Simulation summary

formula; space group; system; method; result; observed
IF3; Pnma; -; r2SCAN+rVV10; E_form -1.43 eV per atom; -
hexagonal barium zinc silicide BaZnSi; P-6m2; -; DFT (r2SCAN); "volumetric mass density 4.78 g/cc; cohesive energy 3.19 eV per atom; electronic density of states at the Fermi level N(EF) 0.26 per eV per atom"; -
wurtzite CoO; -; -; r2SCAN+U+rVV10; calculated bandgap energy 1.26 eV; -
triclinic MgS2O7; P-1; -; DFT (PBE); calculated bandgap energy 5.51 eV; -
α-PdCl2; Pnnm; -; r2SCAN+rVV10; "volumetric mass density 4.38 g/cc; energy relative to competing phases 36 meV per atom; cohesive energy 3.03 eV per atom"; "density = 4 g/cm³ (rhombic); PdCl2 (phase not stated): cohesive energy = 2.83 eV per atom (heats of formation)"
monoclinic intermetallic Li8Sm3Hg5; C2; -; DFT (r2SCAN); V/N 20.7 Å^3/atom; -
monoclinic lithium rhodium niobium oxide LiRh2NbO6; C2/m; -; DFT (r2SCAN); V/N 11.9 Å^3/atom; -
monoclinic CaBe(OH)4; Cc; -; DFT (r2SCAN); "volumetric mass density 2.37 g/cc; energy relative to competing phases 48 meV per atom; cohesive energy 4.53 eV per atom"; -
triclinic RbAu(SO4)2; P-1; -; hybrid DFT (HSE06); E_form -1.24 eV per atom; -
monoclinic strontium chromium cobalt arsenide Sr2Cr3CoAs4; C2/m; -; DFT (r2SCAN); net magnetic moment μ 0.90 μB/atom; -
trigonal lithium calcium indium fluoride LiCaInF6; P-31c; -; DFT (r2SCAN); net magnetic moment μ 0.00 μB/atom; -
cubic intermetallic VRuRhZn; F-43m; -; DFT (r2SCAN); B0 244 GPa; -
tetragonal nickel cobalt manganese fluoride NiCoMnF6; P4_2nm; -; r2SCAN+U; calculated bandgap energy 3.48 eV; -
monoclinic Li2SiTeO6; C2; -; r2SCAN+rVV10; V/N 10.0 Å^3/atom; -
rhombohedral Ba2OSe; R-3m; -; DFT (r2SCAN); net magnetic moment μ 0.00 μB/atom; -
monoclinic YNbN2I2; C2/m; -; hybrid DFT (HSE06); calculated minimum direct energy gap 2.73 eV; -
rhombohedral Mg4InSbTe4; R3m; -; hybrid DFT (HSE06); calculated minimum direct energy gap 1.49 eV; -
elpasolite Rb2KCoF6; -; spin-unpolarized; r2SCAN+U; volumetric mass density 3.90 g/cc; -
LiNbN2; Pnma; -; r2SCAN+rVV10; V/N 11.7 Å^3/atom; -
KCuFeF6; Cc; -; DFT (r2SCAN); calculated bandgap energy 1.39 eV; -
monoclinic lutetium yttrium tungsten oxide LuY3W2O12; P2/c; -; r2SCANh; E_form -3.31 eV per atom; -
HfNi2ZnSb2; I-42d; -; DFT (r2SCAN); net magnetic moment μ 0.00 μB/atom; -
orthorhombic lutetium zirconium cobalt silicide LuZrCo2Si6; Amm2; -; DFT (r2SCAN); "volumetric mass density 6.04 g/cc; energy relative to competing phases 9 meV per atom; cohesive energy 5.35 eV per atom; electronic density of states at the Fermi level N(EF) 0.34 per eV per atom"; -
hexagonal manganese sulfide MnS; P6_3/mmc; -; DFT (r2SCAN); E_form -1.09 eV per atom; MnS (Fm-3m): formation enthalpy = -207.1 kJ/mol (298 K, HF solution calorimetry)